DFT results

r²SCAN+rVV10 run on Hf₀.₅Zr₀.₅O₂ (polar orthorhombic, Pca2_1) co-doped with Gd on 6.25% and Si on 3.12% of cation sites, with charge-compensating vacancies on 1.56% of the O sublattice, fully relaxed (zero stress), one Zr₁₅Hf₁₄Gd₂SiO₆₃ SQS realization, single ferroelectric domain, Voigt axes 1 ∥ long lattice vector and 3 ∥ P counted from fluorite (remark: not checked against measurements) finished: stiffness tensor element c11 = 340 GPa, stiffness tensor element c22 = 377 GPa, stiffness tensor element c33 = 378 GPa, stiffness tensor element c23 = 129 GPa, stiffness tensor element c13 = 117 GPa, stiffness tensor element c12 = 137 GPa
HSE run on hexagonal La₂O₃ (P3̄m1, no. 164), C-on-La substitution (C_La), spin magnetic moments of 0 and 1 μB in charge states +1 and 0, respectively (remark: one charge is never the lowest (negative U); such values missed their lab check) finished: Franck–Condon relaxation energy in charge state +1 after a vertical transition from charge state 0 = 1.10 eV, Huang–Rhys factor for lattice relaxation after the charge-state change 0 → +1, evaluated in charge state +1 = 38, accepting-mode phonon energy ħΩ for charge state +1, along the +1/0 configuration coordinate = 24 meV, accepting-mode phonon energy ħΩ for charge state 0, along the +1/0 configuration coordinate = 24 meV
r²SCAN run on nickel interstitial in amorphous Zr₂Al₂O₇, q = +1, average of the lowest-energy sites of the cells (remark: this method missed its lab check; a learned potential made the glass) finished: d_min(Ni–X), X = any neighbouring atom = 1.96 Å
LAK on r²SCAN geometries run on amorphous In-Ga-Zn oxide (In:Ga:Zn = 1:3:6), O atom (bonded to 2 Ga and 1 Zn at 1.85 to 1.93 Å), defect-free, quenched sample 5 (remark: such values missed their lab check; a learned potential made the glass) finished: NQCC C_Q for ¹⁷O = 4.05 MHz
LAK on r²SCAN geometries run on a-In–Ga–Zn–O with cation ratio In:Ga:Zn = 1:3:2, Ga atom (bonded to 5 O at 1.85 to 1.98 Å), quenched structure 8, no defects (remark: such values missed their lab check; a learned potential made the glass) finished: nuclear quadrupole coupling constant C_Q of ⁷¹Ga = 6.5 MHz
transition-state theory with Eckart tunneling on PW6B95-D3(BJ)//ωB97X-D3(BJ) run on gas-phase reaction Nb(CH₃)₃Cl₂ + CH₃OH → Nb(CH₃O)(CH₃)₂Cl₂ + CH₄ (remark: the same calculation in ωB97M-V missed its lab check on rates) finished: log₁₀ of the second-order rate constant (cm³ molecule⁻¹ s⁻¹) in the infinite-pressure limit at 100 °C = -19.8, log₁₀ of the second-order rate constant (cm³ molecule⁻¹ s⁻¹) in the infinite-pressure limit at 200 °C = -18.9, log₁₀ of the second-order rate constant (cm³ molecule⁻¹ s⁻¹) in the infinite-pressure limit at 300 °C = -18.1, log₁₀ of the second-order rate constant (cm³ molecule⁻¹ s⁻¹) in the infinite-pressure limit at 400 °C = -17.6
r²SCAN+rVV10 run on β-Si3N4(0001) with 6.0 NH2 and 6.0 NH per nm², band of the Si-N stretch of NH2 bonded to Si (mixed with the motion of the slab's own bonds; 5 modes per cell) at the reacting site before the step Ru(dmbd)(CO)3 → Ru(dmbd)(CO)2* + CO (dmbd = 2,3-dimethylbutadiene), 1.5 nm² cell (remark: not checked against measurements) finished: IIR per cell (E ⊥ surface) = 110 km/mol
GGA-PBEsol run on polar Pca2₁ phase of HfO₂ doped with C on 1.56% of anion sites and compensated by vacancies on 1.56% of O sites, Hf₃₂CO₆₂ supercell, zero stress (remark: not checked against measurements) finished: orientationally averaged ε∞ = 5.28